{"compound": "monoclinic HfO2", "system": "Nb–C complex (NbHf–CO), charge -2, spin 1/2, on the O site with 4 Hf at a mean 2.20 Å, about C1 symmetry, nucleus: Nb with 1 C at 1.99 Å and 6 O at 2.10 to 2.36 Å, part of the defect and with the most spin", "method": "r²SCAN on HSE06 geometries", "remark": "not checked against measurements", "⁹³Nb NQCC [MHz]": 95.3}